First-principles data

Within PET-OMAD-S (machine-learned potential), LiCd3Ta2Pd18 in #107 is found to have an energy of formation of -0.4 eV per atom.

Rb2CrCl2Br2 in #139 (FM state) was studied in GGA-PBEsol, where its energy of formation equals -1.5 eV per atom.

NbW3Se6Te2 in P-6m2 was studied in HSE06+D3(BJ) (remark: doubtful: it includes the strain energy of another functional's geometry), where its energy of formation equals -0.5 eV per atom.

Within GGA-PBEsol, Ni3Ga in #139 is found to have an energy of formation of -0.3 eV per atom.

LaTaP2 in R-3m was studied in r²SCAN, where its energy of formation equals -1.2 eV per atom.

CuP2MoSe6 in #12 was studied in PET-OMat-S (machine-learned potential) (remark: doubtful: it includes the strain energy of another functional's geometry), where its energy of formation equals -0.1 eV per atom.

Within GGA-PBEsol, UAuSb2 in P4/nmm (remark: not the ground state) is found to have an energy of formation of -0.2 eV per atom.

Within GGA-PBEsol, ZrPd6Bi in #123 is found to have an energy of formation of -0.6 eV per atom.

Pb5HgS3Te3 in #156 was studied in r²SCAN, where its energy of formation equals -0.5 eV per atom.

Within GGA-PBEsol, CaCo3SiGe3O12 in #148 is found to have an energy of formation of -1.6 eV per atom.

LaMn2Ge2N in #65 was studied in r²SCAN (remark: doubtful: it includes the strain energy of another functional's geometry), where its energy of formation equals -0.6 eV per atom.

BaSr2CdSb2O in #107 was studied in r²SCAN, where its energy of formation equals -1.4 eV per atom.

Rb2NaNiF6 in Fm-3m was studied in GGA-PBEsol, where its energy of formation equals -2.4 eV per atom.

Mn5CoPd3Pt in P4mm was studied in HSE (remark: doubtful: it includes the strain energy of another functional's geometry), where its energy of formation equals -0.6 eV per atom.

Ag2SnSSe2 in Cmc21 was studied in GGA-PBEsol, where its energy of formation equals -0.2 eV per atom.

Co2Pt5Ru3Si5 in #160 was studied in PET-OMat-S (machine-learned potential), where its energy of formation equals 0.0 eV per atom.

Ta2AlC MAX phase was studied in HSE, where its energy of formation equals -0.7 eV per atom.

Mg4Au3Ge in #166 was studied in PET-MAD-S 1.6 (machine-learned potential), where its energy of formation equals -0.5 eV per atom.

C15 TaCo2 in #227 was studied in GGA-PBEsol, where its energy of formation equals -0.3 eV per atom.

Within r²SCAN, WCr3P6Sb2 in #8 is found to have an energy of formation of -0.1 eV per atom.

Within GGA-PBEsol, TiTa2Mo5 in #139 is found to have an energy of formation of -0.1 eV per atom.

Within vdW-DF-C09, Ge4SF6 in #146 (remark: doubtful: it includes the strain energy of another functional's geometry) is found to have an energy of formation of -1.8 eV per atom.

YSeCl in #59 was studied in vdW-DF-C09, where its energy of formation equals -2.3 eV per atom.

CsRbLi4As2 in #25 was studied in HSE (remark: doubtful: it includes the strain energy of another functional's geometry), where its energy of formation equals -0.7 eV per atom.